Q: What does rev-vdW-DF2 give for the band of the O-H stretch of OH bonded to Si (one mode per cell) at the reacting site after the step O-H* + SiMe3(NMe2) → O-SiMe3* + HNMe2 on α-cristobalite SiO2(101) with 4.9 single silanols per nm² (1.6 nm² cell) (remark: such values missed their lab check in r2SCAN+rVV10; the product may have lower forms)?
A: The harm. freq. is 3687 1/cm.